Computed values

At the LDA level, the Bi$_\text{Zn}$ defect in cubic ZnTe in No. 216 (1 in 27) shows a computed widest gap near the Fermi level of 0.884 eV and a computed gap between filled and empty levels of 0.000 eV. Experiment gives undoped ZnTe (zincblende, F-43m) a band gap of 2.28 eV (300 K).
According to SevenNet-0 (machine-learned potential), orthorhombic KLaYMnO$_5$ in No. 44 (remark: doubtful: the cell and its end members may not have kept one structure) has an energy of mixing from KY2MnO5 and KLa2MnO5 in the Immm structure of 8.537 meV/atom.